At the r2SCAN with HSE06 band edges level, TiB on CdSe(0001) (remark: this method failed its lab check) shows an n-SBH of -0.51 eV and a p-SBH of 1.92 eV.
According to r2SCAN with HSE06 band edges, CaMo/amorphous HfSiO4 (remark: a learned potential made the glass; doubtful) has a p-SBH of 4.941 eV.
According to HSE06, arsenic replacing silicon at the interface between NiSi(010) and Si(001) (incorporated dose: 1.69x10^14 at/cm2) (remark: a nearly equal site gives another shift; an idealized interface; the same calculation in r2SCAN failed its lab check) has an energy on the substitutional site in the interior of Si relative to the main interface site of 0.65 eV, an E_rel (substitutional, Si atomic layer 3, main interface site = 0) of 0.13 eV, a solute energy relative to the main interface site (Si site, second atomic layer on the Si side) of 0.04 eV, an energy on the substitutional site in the first atomic layer of Si relative to the main interface site of 0.00 eV and a relative energy (Si site in bulk-like NiSi vs. main interface site) of 0.81 eV.
At the r2SCAN level, the amorphous Hf0.1Si0.9O2/4H-SiC interface (remark: a learned potential made the glass) shows a gate insulator density ρ_ins of 2.778 g/cm³ and an insulator ε∞ of 2.253.
At the r2SCAN with HSE06 band edges level, IrZr on amorphous ZrO2 (remark: a learned potential made the glass; doubtful) shows a p-SBH of 4.053 eV.
At the r2SCAN level, a CoSi/Si (100) Schottky junction, with Be segregation shows a specific interfacial energy of 1.50 J m⁻².
According to HSE06+SOC, the MgTe/Mg0.375Cd0.625Te interface, strained to Hg0.5Cd0.5Te (001) has a band offset CBM(Cd0.625Mg0.375Te) − CBM(MgTe) of -0.671 eV, a band offset VBM(MgTe) − VBM(Cd0.625Mg0.375Te) of -0.431 eV, a calculated bandgap of MgTe of 2.930 eV and a calculated bandgap of Mg0.375Cd0.625Te of 1.828 eV.
According to r2SCAN+rVV10 with HSE06 band edges, the Se (10-10) (P3121)/In2Ge2O7 (010) (C2/m) interface has a band offset VBM(Se) − VBM(In2Ge2O7) of 2.03 eV and a band offset CBM(Se) − CBM(In2Ge2O7) of -0.27 eV.
According to r2SCAN+rVV10, the Ta2Si (211) (I4/mcm)/Sr2Ru3O10 (110) (C2/m) interface has a work of separation of 5.66 J m⁻², a shortest interatomic distance across the interface of 1.63 angstrom and a Φ(Ta2Si) − Φ(Sr2Ru3O10) of -1.26 eV.
According to r2SCAN+rVV10, the VRh3 (110) (Pm-3m)/CrSi2 (10-10) (P6222) interface has a shortest interatomic distance across the interface of 2.27 angstrom.
At the r2SCAN+rVV10 level, R-3 Pd20Te7(11-20) on C2/c Ta2O5(110) (remark: this method failed a lab check: work of separation) shows a work of separation of 0.89 J m⁻².
According to r2SCAN+rVV10, K (110) in contact with MgB2 (10−11) has a work of separation of 0.77 J m⁻², an effective work of adhesion min(W_sep, 2γ_metal) of 0.26 J m⁻², a contact angle of 0 deg and an interlayer distance at the interface of 2.61 angstrom.